First-principles data

## amorphous In-Ga oxide (In:Ga = 1:1), Ga atom (bonded to 4 O; 3.64 Å from the defect) at an O vacancy holding one H (charge +1; as H on metal; the missing O was bonded to 1 In and 2 Ga; nearest metals Ga at 1.7 Å, In at 2.2 Å, Ga at 2.8 Å, In at 3.4 Å and Ga at 3.6 Å)
r2SCAN meta-GGA results
remark: not checked against measurements; a learned potential made the glass; includes a lasting rearrangement of the glass; without the cell's charged background, about 0.2 eV higher per unit of positive charge; with the core hole its sign may differ
initial-state gallium 1s core-electron binding energy minus its mean value in the film without defects: 0.09 eV
initial-state Ga 1s core-level shift (CLS) from the same atom's binding energy in the pristine structure: -0.08 eV

## dissociation of adsorbed BH₂F into adsorbed BH₂ and F on Ru(0001)
harmonic transition-state theory on rev-vdW-DF2 results
remark: this method missed its lab check on barriers; a bond is so stretched that an adsorbate may be little more than its pieces
log10 of the forward rate constant in s⁻¹ at 200 °C: -2.4
log10 of the forward rate constant in s⁻¹ at 300 °C: 0.2
log10 of the forward rate constant in s⁻¹ at 400 °C: 2.0

## transition state for the gas-phase protolysis reaction Co(CH₂CHCH₂)(CO)₃ + HCOOH → Co(HCOO)(CO)₃ + CH₃CHCH₂, on the triplet potential energy surface
ωB97X-D3(BJ) results
length of the developing hydrogen–carbon bond: 1.56 Å
Mayer bond index for the forming H-C bond: 0.41

## H interstitial in an amorphous Ga-Zn mixed oxide (Ga:Zn = 1:1 by moles of metal), averaged across samples
HISS + transition-state theory with r2SCAN prefactors results
remark: a learned potential made the glass; the activation energy is too high, to judge by measurements
Ea(D) of the defect (q = +1, 100–400 °C): 1.34 eV

## the reaction SiH2I* → SiHI* + H* on Si-terminated NbSi2(10-12)
harmonic transition-state theory on r2SCAN+rVV10//rev-vdW-DF2 results
remark: the same calculation in rev-vdW-DF2 missed its lab check on barriers; further bonds break past the saddle
300 °C reverse rate constant per site at unit coverages, log10(k/s⁻¹): 9.4

## dissociative electron attachment to gas-phase BFBr yielding Br⁻ and BF
ωB97M-V//ωB97X-D3(BJ) results
remark: not checked against measurements
thermodynamic threshold (T = 0 K): -1.33 eV

## T-phase (P42/nmc) HfO₂ (001) film with 6 layers of metal ions and vacuum on both sides, indexing cell 3.6 Å × 3.6 Å × 5.2 Å, H₂O uptake of 4 per 25 Å² per side
r2SCAN+rVV10 results
remark: not checked against measurements
parent-crystal ΔE vs. bulk monoclinic (P21/c): 127.8 meV per cation

## organosilicate glass (SiCOH) with CH3/Si = 1 (Si₂₂C₂₂O₃₃H₆₆ model), reaction Si-CH3 + H2 → Si-H + CH4 of one molecule with one Si-CH3 bond, transition-state structure for one Si–C bond (initially 1.85 Å) chosen for its low-lying TS, where the attacked Si has 2 O and 2 C neighbors and the leaving C has 3 H and 1 Si, at 111°, 111° and 113° to the bond
r2SCAN+rVV10 results
remark: the glass is a bond-switching model; other bonds change too
imaginary normal-mode frequency with the remainder of the glass matrix immobilized: 1134 cm^-1
distance between the attacked Si and the leaving C: 2.17 Å
internuclear distance r between the target silicon and the molecule's hydrogen atom that attacks it: 1.69 Å
H(attacking)–H(transferred) distance: 1.17 Å
separation between the departing carbon and the hydrogen being transferred: 1.32 Å

## amorphous InGaZnO_x (In/Ga/Zn molar ratio 1/2/1), O atom (bonded to 2 Ga and 1 Zn; 3.24 Å from the defect) at interstitial H (charge -1; as a hydroxyl; nearest metals Ga at 2.4 Å, In at 2.5 Å, Ga at 3.0 Å, In at 3.3 Å and Ga at 3.3 Å)
r2SCAN meta-GGA results
remark: such values missed their lab check; a learned potential made the glass; metals trap two of the electrons, and in HSE06 such forms are almost never as stable as charge +1; includes a lasting rearrangement of the glass
C_Q(¹⁷O): 5.15 MHz
electric field gradient asymmetry parameter: 0.76

## gas-phase ion-pair process e⁻ + SiH(CF₃) → SiH⁺ + CF₃⁻ + e⁻
r2SCAN-D4//ωB97X-D3(BJ) results
remark: not checked against measurements
thermodynamic threshold (T = 0 K): 9.48 eV

## the gas-phase dissociative electron attachment e⁻ + Ge(O)H → GeO⁻ + H
PBE0-D3(BJ)//ωB97X-D3(BJ) results
remark: not checked against measurements
thermodynamic threshold (T = 0 K): 0.39 eV

## gas-phase reaction SiI4 → SiI3 + I
a collision-limit estimate on PBE0-D3(BJ) with Lindemann falloff results
remark: not checked against measurements
log10 of the upper-bound rate coefficient in s⁻¹ (300 °C, 100 Pa N₂ buffer gas): -8.4

## Cu [Fm3̄m], free-standing (100) nanofilm (thickness 2.32 nm), thickness of 13 atomic planes
PBEsol on rescaled r2SCAN geometries results
remark: this method missed its lab check on elements' work functions
workfunction ϕ: 4.63 eV

## SiF₂I(ads) → SiF₂(ads) + I(ads) on Si-terminated tetragonal WSi₂(112)
r2SCAN+rVV10//rev-vdW-DF2 results
remark: not checked against measurements
energy of reaction with all species adsorbed separately: -0.48 eV

## a-InGaZnO₄, Ga atom (bonded to 4 O; to 5 O without the defect; 2.51 Å from the defect) at an O vacancy (charge 0; the missing O was bonded to 3 In and 1 Ga; nearest metals In at 1.9 Å, In at 2.0 Å, In at 2.5 Å, Ga at 2.5 Å and Ga at 2.9 Å)
LAK on r2SCAN geometries results
remark: such values missed their lab check; a learned potential made the glass; the sign means little, as η is near 1
C_Q (e²qQ/h) of ⁷¹Ga: -17.2 MHz

## wurtzite AlN doped with 16.7% Gd on the cation sites, (0001) film, +2% epitaxial strain, one Al₄₀Gd₈N₄₈ SQS supercell, single-domain state
r2SCAN+rVV10 results
remark: this method missed its lab check
d33,eff of a clamped film along the film normal: 7.28 pm/V

## gaseous Ga(NCO), name: (isocyanato)gallium
binary-encounter-Bethe (BEB) theory on Hartree-Fock orbitals with an ωB97M-V threshold results
remark: not checked against measurements
σ_ion (total, electron impact, 12 eV): 0.260 Å²
σ_ion (total, electron impact, 15 eV): 1.09 Å²
σ_ion (total, electron impact, 20 eV): 2.41 Å²
σ_ion (total, electron impact, 30 eV): 4.52 Å²
σ_ion (total, electron impact, 50 eV): 6.41 Å²
σ_ion (total, electron impact, 70 eV): 6.99 Å²

## the gas-phase reaction GaH2(vinyl) → GaH2 + vinyl
CCSD(T)//PBE0-D3(BJ) results
remark: not checked against measurements
bond dissociation enthalpy, ΔH_298: 358.6 kJ/mol

## sinoite (Si₂ON₂), magnesium on the silicon site
HSE06 hybrid DFT results
remark: this charge state isn't settled
nearest-neighbour Mg–O distance, charge state -1: 1.82 Å
off-centre displacement of the Mg atom at charge -1: 0.27 Å
nearest-neighbour Mg–O distance, charge state -2: 1.84 Å
off-centre displacement of the Mg atom at charge -2: 0.16 Å

## amorphous In2O3, In atom (bonded to 6 O at 2.12 to 2.34 Å), defect-free, quenched sample 3
HSE06 on r2SCAN geometries results
remark: such values missed their lab check, which had only other elements; a learned potential made the glass
C_Q (e²qQ/h) of ¹¹⁵In: 198 MHz

## hydroxylated α-Al₂O₃(0001) surface with 15.3 bridging OH groups per nm², C atom (in C6H17HfN2O; bonded to 2 H, N and C; one of 2 alike) of the adsorbed product of the step O-Hf(NEtMe)3* + H2O → O-Hf(NEtMe)2(OH)* + HNEtMe (earlier: Hf(NEtMe)4 binds at O-H and loses NEtMe as HNEtMe), areal coverage of 0.73 per square nanometer
PBEsol ΔSCF on r2SCAN+rVV10 geometries results
remark: not checked against measurements; the product may have lower forms
XPS chemical shift of C 1s vs. C bonded to 2 H, N and C in Hf(NEtMe)4(g): -1.32 eV

## hcp Ru(0001) / about 7 Å of melt-quenched RuO₂ / hcp Ru(0001) junction, 3 small samples averaged, order bottom to top, close-packed directions aligned
r2SCAN meta-GGA results
remark: this method missed its lab check; a learned potential made the glass; the film has reacted with the leads
W_sep,rigid at the weakest cut: 2.48 J/m^2
relaxed work of separation at the weakest rigid cut: 1.81 J/m^2

## amorphous InGaZnO_x (In/Ga/Zn molar ratio 10/1/1), In atom (bonded to 5 O; 2.92 Å from the defect) at an O vacancy (charge +2; the missing O was bonded to 3 In; nearest metals In at 2.1 Å, In at 2.3 Å, In at 2.5 Å, In at 2.9 Å and In at 3.4 Å)
r2SCAN meta-GGA results
remark: such values missed their lab check, which had only other elements; a learned potential made the glass
C_Q (e²qQ/h) of ¹¹⁵In: 256 MHz
electric field gradient asymmetry parameter: 0.36

## Ti-site Si in the TiN(111)/o-phase Hf₀.₅Zr₀.₅O₂/TiN(111) capacitor enriched in O by 5.6 atoms/nm², topmost electrode plane facing the oxide at interface 1, 3 N + 3 O ligands, Ns = 6.3×10¹³ cm⁻²
HSE06 hybrid DFT results
remark: one site in one model; run without spin; only its sign was checked against measurements
shift in electron barrier height (positive if the EWF increases): -0.07 eV